First-principles data

Ru(0001), with a quarter layer of O in hcp hollows (2×2), surface Ru atom (bonded to O and 9 Ru, and to N of the adsorbate; 0.9 Å below the adsorbate-free surface's top heavy atom; one of 2 alike) beside the adsorbed product of the step Ti(NMe2)4 → Ti(NMe2)3* + NMe2*, coverage 0.99 per nm² / r2SCAN+rVV10 (remark: the product may have lower forms) / length of the Ru–O bond: 2.09 Å / smallest bond length d(Ru–Ru): 2.52 Å / upper end of the Ru–Ru bond-length range: 2.98 Å / Ru–N bond length to the adsorbate: 2.21 Å